amorphous SiO2 with 4.1×10¹⁴ OH/cm², reaction O-H* + O-Sn(NMe2)3* → (O)2Sn(NMe2)2* + HNMe2 (later ligand exchange; following O-H* + Sn(NMe2)4 → O-Sn(NMe2)3* + HNMe2; the grafted Sn is bonded to one O of the surface), 1.45 nm² cell by r2SCAN+rVV10 (remark: not checked against measurements; one patch of a glass that a learned potential made) → reaction energy (to the separated products) 0.37 eV, reaction energy (to the adsorbed products, before desorption) -0.55 eV, desorption energy of the gaseous product 0.92 eV
gaseous TiMeCl, name: chloro(methyl)titanium by ωB97M-V//ωB97X-D3(BJ) (remark: a ground state's spin is unsure) → change in the anion's energy on relaxing from the neutral's geometry -0.10 eV
hydroxylated monoclinic ZrO2(-111), with 4.5 bridging OH per nm², reaction [C4H8O]H* + Ru(EtCp)2 → [C4H8O]Ru(EtCp)* + EtCpH (Ru(EtCp)2 = bis(ethylcyclopentadienyl)ruthenium) at a full inhibitor layer of butanal (bound by butanal + H* → C4H9O*; 3.0 per nm²), less one molecule per cell,, 1.33 nm² cell, gas at 10 Pa by transition-state theory on HSE06-D3(BJ)//r2SCAN+rVV10 (remark: not checked against measurements; an unconfirmed saddle; the separated products may be too high; with estimated vibrations) → log10 of the net rate per site in s⁻¹, ignoring competing reactions (150 °C) -24.1, log10 of the net rate per site in s⁻¹, ignoring competing reactions (250 °C) -19.6, log10 of the net rate per site in s⁻¹, ignoring competing reactions (350 °C) -16.7
pair of neutral Ni and Kr atoms in vacuum, lowest electronic state found, relative to the separate atoms by scalar-relativistic CCSD(T) (remark: not checked against measurements) → interaction energy (0.35 Å apart) 4489.1 eV, interaction energy (0.4 Å apart) 3088.4 eV, interaction energy (0.45 Å apart) 2215.6 eV, interaction energy (0.5 Å apart) 1621.4 eV, interaction energy (0.6 Å apart) 903.8 eV, interaction energy (0.7 Å apart) 528.7 eV
H* on Rh(111) with 7.0 pre-adsorbed Cl* per nm², 1.01 nm² cell by rev-vdW-DF2 → shortest bond from adsorbate H to surface Rh 1.80 Å
monoclinic HfO2 (space group P21/c), Be on Hf's site, charge -2, atom: O with 3 Hf at 2.07 to 2.13 Å, 2.3 Å from the defect by HSE06 ΔSCF on r2SCAN geometries (remark: such values missed their lab check) → core-level O 1s binding-energy shift (relative to the same site in the perfect crystal) -1.20 eV, core-level O 1s binding-energy shift (relative to the mean over O's sites in the perfect crystal) -0.94 eV
a-InGaZnO (In:Ga:Zn = 2:1:1), O atom (bonded to 1 In, 1 Ga and 1 Zn; 2.61 Å from the defect) at an O vacancy holding two H (charge 0; as two H on metals; the missing O was bonded to 2 Ga and 1 Zn; nearest metals Ga at 1.9 Å, Zn at 1.9 Å, Ga at 2.2 Å, Ga at 2.8 Å and In at 3.6 Å) by LAK on r2SCAN geometries (remark: such values missed their lab check; a learned potential made the glass; includes a lasting rearrangement of the glass) → quadrupole coupling C_Q of ¹⁷O 5.01 MHz
gas-phase reaction Fe(iPr-fmd)2 → Fe(iPr-fmd) + iPr-fmd, iPr-fmd: N,N'-diisopropylformamidinato by r2SCAN-D4//PBE0-D3(BJ) (remark: not checked against measurements; a ground state's spin is unsure) → bond dissociation enthalpy at 298 K 413.2 kJ/mol
an isolated pair of neutral Br and La atoms, lowest electronic state found by scalar-relativistic r2SCAN → highest occupied orbital energy (0.7 Å apart) -3.22 eV, highest occupied orbital energy (0.8 Å apart) -2.73 eV, highest occupied orbital energy (0.9 Å apart) -2.50 eV, highest occupied orbital energy (1 Å apart) -2.07 eV, highest occupied orbital energy (1.1 Å apart) -1.76 eV, highest occupied orbital energy (1.2 Å apart) -2.77 eV
substitutional Ru on Sc sites at the Σ5 (210)[001] STGB in L1₂ Al3Sc, 0.89 solute atoms per nm² by r2SCAN + Landauer transport (remark: this method missed its lab check on pure metals' clean boundaries; may not be converged; the boundary changed form in its last relaxation) → specific resistance added to the clean boundary's 0.33 fΩ m², specific resistance 1.87 fΩ m², mean electron reflection probability 51.9 %, Landauer conductance per area 0.2772 ×10¹⁵ S/m²
HCl adsorbed on 4H-SiC(0001), with one OH on each top Si atom, coverage 1.02 per nm², intact by r2SCAN+rVV10 (remark: not checked against measurements; an idealized termination) → adsorption energy (negative if bound) -0.34 eV
a-InGaZnO (In:Ga:Zn = 1:1:4), Ga atom (neighbours O at 1.80, 1.82 and 1.84 Å; H at 1.71 Å; nearest metal Zn at 2.89 Å; 1.71 Å from the defect) at an O vacancy holding one H (charge +1; as H on metal; the missing O was bonded to 1 Ga and 2 Zn; nearest metals Zn at 1.9 Å, Ga at 1.9 Å, Zn at 2.3 Å, Zn at 3.5 Å and In at 3.6 Å) by r2SCAN ΔSCF (remark: not checked against measurements; a learned potential made the glass; without the cell's charged background, about 0.2 eV higher per unit of positive charge) → core-level Ga 2p binding-energy shift (relative to its element's mean in the defect-free film) 0.09 eV